DFT results

* gas-phase ligand exchange Rh(Me-amd)(CO)2 + SiH3N(CH3)2 → Rh(N(CH3)2)(CO)2 + SiH3N(C(CH3)(NCH3))(CH3), Me-amd: N,N'-dimethylacetamidinate: transition-state theory with Eckart tunneling on ωB97M-V//ωB97X-D3(BJ) (remark: not checked against measurements; in ωB97M-V at 300 °C it's limited by the products' separation, so only an upper bound) log10 rate constant (cm3 molecule-1 s-1, 100 °C, high-P limit) -25.7, log10 rate constant (cm3 molecule-1 s-1, 200 °C, high-P limit) -22.2, log10 rate constant (cm3 molecule-1 s-1, 300 °C, high-P limit) -19.9, log10 rate constant (cm3 molecule-1 s-1, 400 °C, high-P limit) -18.5
* Mn substituting for Si at the (131) twin boundary in C54 TiSi2, 1.37 solute atoms per nm², with a the shortest axis and c the longest: PBEsol + Landauer transport (remark: the same calculation in r2SCAN missed its lab check on pure metals' clean boundaries; what a magnetic solute adds depends strongly on the functional; may not be converged) solute-induced increase in specific grain boundary resistance -0.040 fΩ m², specific resistance 1.88 fΩ m², mean electron reflection probability 54.0 %, Landauer conductance per unit area 0.2865 ×10¹⁵ S/m²
* hexagonal La₂O₃(0001) hydroxylated to 10.0 OH/nm², reaction O-H* + Zr(NEtMe)4 → O-Zr(NEtMe)3* + HNEtMe (first ligand exchange), 1.20 nm² cell: rev-vdW-DF2//r2SCAN+rVV10 (remark: r2SCAN+rVV10 missed its lab check on barriers; crowded by its periodic images; includes a rearrangement after desorption) overall energy barrier including desorption (largest rise from any state to a later one) 0.19 eV
* 4H-SiC(0001), with one H on each top Si atom, after replacing 9.2 H per nm² by Br, removal of one surface atom as CBr4(g), 0.98 nm² cell: HSE06//r2SCAN+rVV10 (remark: not checked against measurements; a rebuilt layer, which a real surface needn't reach; an upper bound; on the hexagonally stacked one of this polytype's two terraces) ΔE_removal at the most favorable site found, with any ligands drawn from the surface 8.91 eV